{"formula": "the gas-phase reaction AlH2(MeCp) → AlH + cyclo[C(CH3)CHCH2CHCH]", "xc": "PBE0-D3(BJ)", "remark": "not checked against measurements", "reaction enthalpy at 298 K [kJ/mol]": 213.8, "entropy of reaction at 298 K and 1 bar [J/(mol K)]": 143}
{"formula": "the gas-phase reaction Al(CH3CH(CH3)O)(CH3)2 + SiH(OSiH3)3 → Al(Si(OSiH3)3)(CH3CH(CH3)O)(CH3) + CH4", "case": "second reactant: a molecular model of a hydride; surface modeled: silica", "xc": "PW6B95-D3(BJ)//ωB97X-D3(BJ)", "remark": "not checked against measurements", "enthalpy of reaction at 298 K [kJ/mol]": -2.5}
{"formula": "gas-phase reaction Zn(C2H5)Br → Zn(C2H5) + Br", "xc": "rev-vdW-DF2//PBE0-D3(BJ)", "remark": "not checked against measurements", "reaction enthalpy at 298 K [kJ/mol]": 378.2}
{"formula": "gas-phase reaction Ta(NtBu)(NEtMe)3 → Ta(NtBu)H(NEtMe)2 + MeN=CHMe", "xc": "ωB97M-V//PBE0-D3(BJ)", "remark": "not checked against measurements", "reaction enthalpy at 298 K [kJ/mol]": 163.1, "Gibbs energy change on reaction at 298 K and 1 bar [kJ/mol]": 106, "Gibbs energy change on reaction at 500 K and 1 bar [kJ/mol]": 64, "Gibbs energy change on reaction at 700 K and 1 bar [kJ/mol]": 22}
{"formula": "gas-phase reaction WO2I2 + NH3 → WO2I(NH2) + HI", "xc": "ωB97M(2)//PBE0-D3(BJ)", "remark": "not checked against measurements", "reaction enthalpy at 298 K [kJ/mol]": 40.9}
{"formula": "gas-phase formation of BCl(CH3)2 and SiH2ClCH3 from B(CH3)3 and SiH2Cl2 via ligand exchange", "xc": "r2SCAN-D4//ωB97X-D3(BJ)", "remark": "not checked against measurements", "enthalpy of reaction at 298 K [kJ/mol]": -11.0}
{"formula": "the gas-phase reaction BH2(NHtBu) → BH + tBuNH2", "xc": "CCSD(T)//PBE0-D3(BJ)", "remark": "not checked against measurements", "reaction enthalpy at 298 K [kJ/mol]": 480.1}
{"formula": "the gas-phase reaction CH3CH(CH3)NCCHNC(CH3)CH3 → CH3C(CH3)NCH + CH3CH(CH3)NC", "xc": "RPBE//PBE0-D3(BJ)", "remark": "not checked against measurements", "reaction enthalpy at 298 K [kJ/mol]": 160.2}
{"formula": "gas-phase proton-transfer reaction IrH(CO)4 + CH3OH → Ir(CH3O)(CO)4 + H2", "xc": "PW6B95-D3(BJ)//ωB97X-D3(BJ)", "remark": "the same calculation in ωB97M-V missed its lab check on transition metals' reaction enthalpies", "enthalpy of reaction at 298 K [kJ/mol]": 101.1}
{"formula": "the gas-phase reaction SiCl3(CH2CH2CH3) + HOSiH2OSiH2OH → SiCl2(CH2CH2CH3)(OSiH2OSiH2OH) + HCl", "case": "second reactant: a molecular model of a pair of neighbouring silanols; surface modeled: silica", "xc": "PW6B95-D3(BJ)//ωB97X-D3(BJ)", "remark": "not checked against measurements", "enthalpy of reaction at 298 K [kJ/mol]": -44.9}
{"formula": "gas-phase formation of TaH(CH3O)4 and AlH2(CH3O) from Ta(CH3O)5 and AlH3 via ligand exchange", "xc": "PBE0-D3(BJ)//ωB97X-D3(BJ)", "remark": "not checked against measurements", "enthalpy of reaction at 298 K [kJ/mol]": -9.8}
{"formula": "gas-phase formation of TiHF3 and BH2F from TiF4 and BH3 via ligand exchange", "xc": "CCSD(T)//ωB97X-D3(BJ)", "remark": "not checked against measurements", "enthalpy of reaction at 298 K [kJ/mol]": 46.7}
{"formula": "gas-phase reaction Zn(iPr)2 + NH3 → Zn(iPr)(NH2) + C3H8", "xc": "PBE0-D3(BJ)", "remark": "not checked against measurements", "reaction enthalpy at 298 K [kJ/mol]": -54.3, "entropy of reaction at 298 K and 1 bar [J/(mol K)]": 27}
{"formula": "gas-phase formation of Sn(C2H5)Cl3 and Al(C2H5)2Cl from SnCl4 and Al(C2H5)3 via ligand exchange", "xc": "ωB97M-V//ωB97X-D3(BJ)", "remark": "not checked against measurements", "enthalpy of reaction at 298 K [kJ/mol]": -118.2, "reaction Gibbs energy ΔrG at 100 °C and 1 bar [kJ/mol]": -125.3, "reaction Gibbs energy ΔrG at 200 °C and 1 bar [kJ/mol]": -127.2, "reaction Gibbs energy ΔrG at 300 °C and 1 bar [kJ/mol]": -129.0, "reaction Gibbs energy ΔrG at 400 °C and 1 bar [kJ/mol]": -130.9}
{"formula": "gas-phase ligand exchange MoH2Cp2 + BCl3 → MoHCp2Cl + BHCl2", "xc": "PW6B95-D3(BJ)//ωB97X-D3(BJ)", "remark": "not checked against measurements", "enthalpy of reaction at 298 K [kJ/mol]": 7.7}
{"formula": "gas-phase proton-transfer reaction HfF4 + HCOOH → Hf(HCOO)F3 + HF", "xc": "PW6B95-D3(BJ)//ωB97X-D3(BJ)", "remark": "the same calculation in ωB97M-V missed its lab check on transition metals' reaction enthalpies", "enthalpy of reaction at 298 K [kJ/mol]": 11.5}
{"formula": "gas-phase reaction Si3H8 + NH3 → SiH2(SiH3)(NH2) + SiH4", "xc": "ωB97M(2)//PBE0-D3(BJ)", "remark": "not checked against measurements", "reaction enthalpy at 298 K [kJ/mol]": -38.5}
{"formula": "the gas-phase reaction Zn(Me-amd)2 + H2O → Zn(OH)(Me-amd) + HMe-amd", "case": "Me-amd: N,N'-dimethylacetamidinato", "xc": "ωB97M(2)//PBE0-D3(BJ)", "remark": "not checked against measurements", "reaction enthalpy at 298 K [kJ/mol]": 38.8}
{"formula": "gas-phase reaction TeHMe → Te + CH4", "xc": "CCSD(T)//PBE0-D3(BJ)", "remark": "not checked against measurements; spin-orbit coupling is treated only roughly", "reaction enthalpy at 298 K [kJ/mol]": 58.3}
{"formula": "gas-phase reaction Ir(thd)(CO)2 + H2 → IrH(CO)2 + Hthd", "case": "thd: 2,2,6,6-tetramethyl-3,5-heptanedionato", "xc": "r2SCAN-D4//PBE0-D3(BJ)", "remark": "not checked against measurements", "reaction enthalpy at 298 K [kJ/mol]": 190.8}
{"formula": "gas-phase oxidative addition of H2 to Pt(CH3)2(CO)2 to form PtH2(CH3)2(CO)2", "xc": "CCSD(T)//ωB97X-D3(BJ)", "remark": "the same calculation in ωB97M-V missed its lab check on transition metals' reaction enthalpies", "enthalpy of reaction at 298 K [kJ/mol]": 60.3}
{"formula": "the gas-phase reaction WO2F2 + NH3 → WO2F(NH2) + HF", "xc": "CCSD(T)//PBE0-D3(BJ)", "remark": "not checked against measurements", "reaction enthalpy at 298 K [kJ/mol]": 29.9}
{"formula": "gas-phase oxidative addition Ir(acac)(cod) + H2O → IrH(acac)(cod)(OH)", "case": "acac: acetylacetonate, cod: 1,5-cyclooctadiene", "xc": "r2SCAN-D4//ωB97X-D3(BJ)", "remark": "the same calculation in ωB97M-V missed its lab check on transition metals' reaction enthalpies", "enthalpy of reaction at 298 K [kJ/mol]": 22.4}
{"formula": "gas-phase reaction PH2(NEtMe) → PH + HNEtMe", "xc": "CCSD(T)//PBE0-D3(BJ)", "remark": "not checked against measurements", "reaction enthalpy at 298 K [kJ/mol]": 199.9}